BiSbSe3 (Pmn21), sheet, 2 layers by rVV10 => computed energy gap 0.65 eV
Ni2AuCu8, thin film exposing the (001) face, thickness: approx. 11 Å, indexing: ordered cell by BLYP => electronic density of states near the Fermi level (within about 0.2 eV) 0.444 states/eV per atom